DFT results

- CuAl2-type Zr$_2$Ni, ε$_{biax}$ = +3% in the (001) plane: DFT-PBE N(E) within ~0.2 eV of E$_F$ 1.211 states/eV per atom, strain energy E$_s$ 18.31 meV atom⁻¹, average in-plane stress (tensile positive) 5.063 GPa
- Sn2Si3 (space group Imm2): DFT-PBE (remark: doubtful) N(E) within ~0.2 eV of E$_F$ 0.074 states/eV per atom
- Ni$_4$GeSi$_3$ (space group Amm2, #38), ε$_{biax}$ = +1.5% in the (001) plane: DFT (LDA) N(E) within ~0.2 eV of E$_F$ 0.280 states/eV per atom, strain energy E$_s$ 4.981 meV atom⁻¹, average in-plane stress (tensile positive) 4.671 GPa
- MoSi$_4$C$_5$ (space group P3m1, #156), +3% [0001] uniaxial strain: PW91 N(E) within ~0.2 eV of E$_F$ 0.194 states/eV per atom
- KMoSO (space group R3m, #160): revPBE N(E) within ~0.2 eV of E$_F$ 0.444 states/eV per atom, mean magnitude of the group velocity on the Fermi surface 4.388 10⁵ m/s
- Mn$_2$STe (space group R$\bar{3}$m, #166): DFT-PBEsol (remark: not the ground state) N(E) within ~0.2 eV of E$_F$ 0.609 states/eV per atom, mean magnitude of the group velocity on the Fermi surface 4.066 10⁵ m/s, spin polarisation in the vicinity of the Fermi level -21.07 %, highest spin moment of any atom 3.795 μ_B
- L12 PtFe3 (space group Pm-3m): WC N(E) within ~0.2 eV of E$_F$ 1.148 states/eV per atom, mean magnitude of the group velocity on the Fermi surface 3.083 10⁵ m/s, spin polarisation in the vicinity of the Fermi level -54.54 %, highest spin moment of any atom 2.736 μ_B [expt.: ordered moment = 2.7 μB (ordered fcc, for Fe)]
- Cu$_2$NCl (space group P3m1, #156): DFT-PBE N(E) within ~0.2 eV of E$_F$ 0.943 states/eV per atom, mean magnitude of the group velocity on the Fermi surface 2.180 10⁵ m/s, spin polarisation in the vicinity of the Fermi level -23.87 %, highest spin moment of any atom 0.160 μ_B
- CuIn (space group P4/mmm), started as P4/mmm: DFT-PBE N(E) within ~0.2 eV of E$_F$ 0.368 states/eV per atom, mean magnitude of the group velocity on the Fermi surface 11.11 10⁵ m/s
- Si (space group I4/mmm), started as I4/mmm: DFT-PBE N(E) within ~0.2 eV of E$_F$ 0.403 states/eV per atom, mean magnitude of the group velocity on the Fermi surface 17.67 10⁵ m/s, ΔE vs. the cubic diamond phase 476.1 meV atom⁻¹
- TiAlB$_4$ (space group Pmmm, #47), in the unit cell of ZrAlB$_4$: RPBE N(E) within ~0.2 eV of E$_F$ 0.187 states/eV per atom
- TiVGe$_2$ (space group Pmm2, #25), shear strain of +1.5% between the [001] and [010] directions: revPBE N(E) within ~0.2 eV of E$_F$ 0.666 states/eV per atom, mean magnitude of the group velocity on the Fermi surface 3.932 10⁵ m/s